{"formula": "rhombohedral VNbCN", "sg": "R-3m, #166", "xc": "SevenNet-l3i5 (machine-learned potential)", "remark": "without LO-TO splitting", "highest zone-center phonon [cm-1]": 678}
{"formula": "SnSi3", "sg": "Imm2", "case": "-0.8% uniaxial strain along [001]", "xc": "HSE06", "remark": "without LO-TO splitting", "highest zone-center phonon [cm-1]": 480}
{"formula": "tetragonal MgPd2Ga", "sg": "P4/mmm, #123", "xc": "r²SCAN", "remark": "without LO-TO splitting", "highest zone-center phonon [cm-1]": 286}
{"formula": "triclinic Cs2Bi2O5", "sg": "P1, #1", "case": "under uniaxial strain of -2.25% in the [100] direction, other dimensions fixed", "xc": "r²SCAN", "remark": "doubtful: this method may have relaxed the cell to another structure than the given one; without LO-TO splitting", "highest zone-center phonon [cm-1]": 617}
{"formula": "orthorhombic Ba2PtO4", "sg": "Pbam, #55", "xc": "vdW-DF-cx", "remark": "without LO-TO splitting", "highest zone-center phonon [cm-1]": 551}
{"formula": "monoclinic Sr2IrCd", "sg": "Cm, #8", "case": "+2.25% (001) biaxial strain", "xc": "r²SCAN", "remark": "without LO-TO splitting", "highest zone-center phonon [cm-1]": 158}
{"formula": "BaMgC2O6", "sg": "R-3", "xc": "r²SCAN", "remark": "without LO-TO splitting", "highest zone-center phonon [cm-1]": 1456}
{"formula": "cubic TiCo2In", "sg": "Fm-3m, #225", "case": "lattice parameters set to HfCo2In values", "xc": "SevenNet-l3i5 (machine-learned potential)", "remark": "without LO-TO splitting", "highest zone-center phonon [cm-1]": 174}
{"formula": "tetragonal Zn4SSe2Te", "sg": "I-42m, #121", "case": "under uniaxial strain of -3% in the [001] direction, other dimensions fixed", "xc": "PBEsol", "remark": "without LO-TO splitting", "highest zone-center phonon [cm-1]": 314}
{"formula": "Zr2O", "sg": "P-3m1", "xc": "PBEsol", "remark": "without LO-TO splitting", "highest zone-center phonon [cm-1]": 408}
{"formula": "hexagonal AuCu5", "sg": "P-62m, #189", "xc": "HSE06", "remark": "without LO-TO splitting", "highest zone-center phonon [cm-1]": 207}
{"formula": "rhombohedral MgLu2RhO6", "sg": "R-3, #148", "xc": "r²SCAN", "remark": "without LO-TO splitting", "highest zone-center phonon [cm-1]": 681}
{"formula": "Na2SrSnBr6", "sg": "R3", "xc": "PBEsol", "remark": "without LO-TO splitting", "highest zone-center phonon [cm-1]": 157}
{"formula": "cubic Cd6ZrO8", "sg": "Fm-3m, #225", "xc": "r²SCAN", "remark": "without LO-TO splitting", "highest zone-center phonon [cm-1]": 590}
{"formula": "rhombohedral Na3MoO3F3", "sg": "R3, #146", "case": "-4.5% (0001) biaxial strain", "xc": "r²SCAN", "remark": "without LO-TO splitting", "highest zone-center phonon [cm-1]": 939}
{"formula": "rhombohedral CdIn2SnO6", "sg": "R3, #146", "xc": "r2SCAN+D3(BJ)", "remark": "without LO-TO splitting", "highest zone-center phonon [cm-1]": 629}
{"formula": "Au2AgIn2Sn", "sg": "P-4m2", "case": "-1.5% biaxial strain in the (001) plane", "xc": "PET-OMAD-S (machine-learned potential)", "remark": "without LO-TO splitting", "highest zone-center phonon [cm-1]": 157}
{"formula": "trigonal MgZn3Se2Te2", "sg": "P3m1, #156", "xc": "HSE06", "remark": "without LO-TO splitting", "highest zone-center phonon [cm-1]": 303}
{"formula": "tetragonal Li4OBr2", "sg": "I4/mmm, #139", "xc": "r²SCAN", "remark": "without LO-TO splitting", "highest zone-center phonon [cm-1]": 524}
{"formula": "triclinic C2INO", "sg": "P-1, #2", "case": "pressure: 8 GPa", "xc": "r2SCAN+D3(BJ)", "remark": "without LO-TO splitting", "highest zone-center phonon [cm-1]": 2270}
{"formula": "hexagonal ZrCuIn", "sg": "P6_3mc, #186", "xc": "HSE12s", "remark": "without LO-TO splitting", "highest zone-center phonon [cm-1]": 212}
{"formula": "CdHg2Zn2Te5", "sg": "R3m", "xc": "PBEsol", "remark": "without LO-TO splitting", "highest zone-center phonon [cm-1]": 185}
{"formula": "1T-VSe2", "sg": "P-3m1", "case": "-1% uniaxial strain along [0001]", "xc": "r2SCAN+D3(BJ)", "remark": "without LO-TO splitting", "highest zone-center phonon [cm-1]": 316}
{"formula": "cubic MgHfPtZn", "sg": "F-43m, #216", "xc": "PET-OMat-S (machine-learned potential)", "remark": "without LO-TO splitting", "highest zone-center phonon [cm-1]": 259}